Computed values

Compound  System  Theory  Remark  Result
interstitial H near the interface of SiO2 on Si(001) under 1.5% biaxial compression  distance to interface 1 = 5.7 Å, in a-SiO2, CN(O) = 1 at q = +1, CN(Si) = 1 at q = -1  HISS  one site in one model; a metastable level in HSE06; the same calculation in HSE06 missed its lab check  0/-1 CTL with respect to the VBM of Si 0.56 eV
O vacancy near the interface of HfO2/SiO2 on the Si(110) substrate  0.6 Å into the amorphous SiO2 from interface 2, the first interface of SiO2 with HfO2, at a site bonded to 2 Hf + 1 Si  HISS  one site in one model; not converged with the cell's size; the same calculation in HSE06 missed its lab check  +2/0 CTL with respect to the VBM of Si 1.22 eV
silicon vacancy close to the Si(001)/Si4O5N2 interface  8.9 Å into Si from interface 2, 4-fold Si-coordinated site  r2SCAN  one site in one model; a nearby site is lower; a lower state of another sort isn't counted; the defect moves or rebonds away from this site; the same calculation in HSE06 missed its lab check  -1/-2 CTL with respect to the VBM of Si 0.76 eV
O vacancy near the interface of Hf0.5Zr0.5O2/SiO2 on the Si(001) substrate  0.4 Å into the amorphous SiO2 from interface 3, the second interface of SiO2 with Hf0.5Zr0.5O2, at a site bonded to 1 Hf + 1 Si + 1 Zr  TASK  one site in one model; a metastable level in HSE06; not converged with the cell's size; the same calculation in HSE06 missed its lab check  +2/+1 CTL with respect to the VBM of Si 0.58 eV
an N vacancy near the interface of Si3N4 on Si(001)  2.1 Å into the amorphous Si3N4 from interface 1, at a site bonded to 3 Si  TASK  one site in one model; the same calculation in HSE06 missed its lab check  +1/0 CTL with respect to the VBM of Si 0.41 eV
silicon dangling bond back-bonded to three silicon atoms near the interface of HfO2 with Si(001)  top interface HfO2/Si(001), no. 1, 0.6 Å on the Si side  r2SCAN  one site in one model; one charge is only metastable; a nearby site is lower; a lower state of another sort isn't counted; the same calculation in HSE06 failed its lab check  +1/0 CTL with respect to the VBM of Si -0.20 eV